Computed values

BrCsF$_4$ [C2/c, monoclinic] / r²SCAN+SOC / valence-band spin splitting Δ$_v$ 0.00 meV / linear-in-k valence-band spin-splitting parameter 0.00 eV Å / conduction-band spin splitting 0.00 meV / conduction-band spin-splitting coefficient α 0.00 eV Å
KCa2Br5 [Immm] / r²SCAN+SOC / valence-band spin splitting Δ$_v$ 0.00 meV / linear-in-k valence-band spin-splitting parameter 0.00 eV Å / conduction-band spin splitting 0.00 meV / conduction-band spin-splitting coefficient α 0.00 eV Å
AcLa$_2$Te$_6$Tl$_3$ [C2/m, monoclinic] / r²SCAN+SOC / valence-band spin splitting Δ$_v$ 0.00 meV / linear-in-k valence-band spin-splitting parameter 0.00 eV Å / conduction-band spin splitting 0.00 meV / conduction-band spin-splitting coefficient α 0.00 eV Å
TlCeF5 [Immm] / r²SCAN+SOC / valence-band spin splitting Δ$_v$ 0.00 meV / linear-in-k valence-band spin-splitting parameter 0.00 eV Å / conduction-band spin splitting 0.00 meV / conduction-band spin-splitting coefficient α 0.00 eV Å
BaSr(SeO4)2 [R-3] / r²SCAN+SOC / valence-band spin splitting Δ$_v$ 0.00 meV / linear-in-k valence-band spin-splitting parameter 0.00 eV Å / conduction-band spin splitting 0.00 meV / conduction-band spin-splitting coefficient α 0.00 eV Å
Cs$_2$HIS [P2$_1$/m, monoclinic] / r²SCAN+SOC / valence-band spin splitting Δ$_v$ 0.00 meV / linear-in-k valence-band spin-splitting parameter 0.00 eV Å / conduction-band spin splitting 0.00 meV / conduction-band spin-splitting coefficient α 0.00 eV Å
K4SnBr6 [R-3c] / r²SCAN+SOC / valence-band spin splitting Δ$_v$ 0.00 meV / linear-in-k valence-band spin-splitting parameter 0.00 eV Å / conduction-band spin splitting 0.00 meV / conduction-band spin-splitting coefficient α 0.00 eV Å
K4CdO3 [Cc] / r²SCAN+SOC / valence-band spin splitting Δ$_v$ 3 meV / conduction-band spin splitting 0.00 meV
F$_5$Lu$_3$O$_2$ [Pnma, orthorhombic] / r²SCAN+SOC / valence-band spin splitting Δ$_v$ 0.00 meV / linear-in-k valence-band spin-splitting parameter 0.00 eV Å / conduction-band spin splitting 0.00 meV / conduction-band spin-splitting coefficient α 0.00 eV Å
Au$_2$Na$_2$P$_2$S$_6$ [C2, monoclinic] / r²SCAN+SOC / valence-band spin splitting Δ$_v$ 15 meV / conduction-band spin splitting 58 meV
As$_2$La$_4$O$_4$S$_5$ [P1, triclinic] / r²SCAN+SOC / valence-band spin splitting Δ$_v$ 10 meV / conduction-band spin splitting 22 meV / conduction-band spin-splitting coefficient α 0.10 eV Å
C$_{11}$H$_{11}$F$_3$O$_4$ [C2, monoclinic] / r²SCAN+SOC / valence-band spin splitting Δ$_v$ 0.00 meV / conduction-band spin splitting 0.00 meV
C7H3O2N2Cl [P-1] / r²SCAN+SOC / valence-band spin splitting Δ$_v$ 0.00 meV / linear-in-k valence-band spin-splitting parameter 0.00 eV Å / conduction-band spin splitting 0.00 meV / conduction-band spin-splitting coefficient α 0.00 eV Å
CeHgF6 [#225] / r²SCAN+SOC / valence-band spin splitting Δ$_v$ 0.00 meV / linear-in-k valence-band spin-splitting parameter 0.00 eV Å / conduction-band spin splitting 0.00 meV / conduction-band spin-splitting coefficient α 0.00 eV Å
Br$_2$Cs$_7$H$_2$Sb [Imm2, orthorhombic] / r²SCAN+SOC / valence-band spin splitting Δ$_v$ 1 meV / conduction-band spin splitting 0.00 meV
C$_{14}$H$_8$Br$_2$F$_2$O$_2$ [P2$_1$/c, monoclinic] / r²SCAN+SOC / valence-band spin splitting Δ$_v$ 0.00 meV / linear-in-k valence-band spin-splitting parameter 0.00 eV Å / conduction-band spin splitting 0.00 meV / conduction-band spin-splitting coefficient α 0.00 eV Å
KAg(NO3)2 [P21/c] / r²SCAN+SOC / valence-band spin splitting Δ$_v$ 0.00 meV / linear-in-k valence-band spin-splitting parameter 0.00 eV Å / conduction-band spin splitting 0.00 meV / conduction-band spin-splitting coefficient α 0.00 eV Å
AgZrO(AsO4) [C2/c] / r²SCAN+SOC / valence-band spin splitting Δ$_v$ 0.00 meV / linear-in-k valence-band spin-splitting parameter 0.00 eV Å / conduction-band spin splitting 0.00 meV / conduction-band spin-splitting coefficient α 0.00 eV Å
C$_8$H$_{15}$Cl$_3$HgN$_2$ [Cc, monoclinic] / r²SCAN+SOC / valence-band spin splitting Δ$_v$ 6 meV / conduction-band spin splitting 0.00 meV
Br$_2$Cl$_2$Ta [Immm, orthorhombic] / r²SCAN+SOC / valence-band spin splitting Δ$_v$ 0.00 meV / linear-in-k valence-band spin-splitting parameter 0.00 eV Å / conduction-band spin splitting 0.00 meV / conduction-band spin-splitting coefficient α 0.00 eV Å
Bi$_2$O$_2$S [I4/mmm, tetragonal] / r²SCAN+SOC / valence-band spin splitting Δ$_v$ 0.00 meV / linear-in-k valence-band spin-splitting parameter 0.00 eV Å / conduction-band spin splitting 0.00 meV / conduction-band spin-splitting coefficient α 0.00 eV Å
AgF$_6$Fr$_2$In [Fm$\bar{3}$m, cubic] / r²SCAN+SOC / valence-band spin splitting Δ$_v$ 0.00 meV / linear-in-k valence-band spin-splitting parameter 0.00 eV Å / conduction-band spin splitting 0.00 meV / conduction-band spin-splitting coefficient α 0.00 eV Å
K2TeO2F4 [I4/m] / r²SCAN+SOC / valence-band spin splitting Δ$_v$ 0.00 meV / linear-in-k valence-band spin-splitting parameter 0.00 eV Å / conduction-band spin splitting 0.00 meV / conduction-band spin-splitting coefficient α 0.00 eV Å
Ge3N4 [I-43d] / r²SCAN+SOC / valence-band spin splitting Δ$_v$ 0.00 meV / conduction-band spin splitting 0.00 meV